Compound	Case	Method	Result
clean Cu(111)	bis(diethylamino)silane adsorbed on a full inhibitor layer of butanethiol (bound by BuSH → C4H9S* + ½ H2; 6.1 per nm²), 1.48 nm² supercell	r²SCAN+rVV10	shortest H···H distance between the molecule and an inhibitor 2.23 Å; elevation of the precursor's Si above the highest non-hydrogen atom of the undisturbed layer 5.0 Å; Bader net charge of the adsorbate 0.00 e
clean Ru(0001)	trihydrido(trimethylamine)aluminium adsorbed on a full inhibitor layer of butanethiol (bound by BuSH → C4H9S* + ½ H2; 5.7 per nm²), less one molecule per cell,, 1.57 nm² supercell	r²SCAN+rVV10	shortest H···H distance between the molecule and an inhibitor 2.20 Å; elevation of the precursor's Al above the highest non-hydrogen atom of the undisturbed layer 1.2 Å; Bader net charge of the adsorbate 0.02 e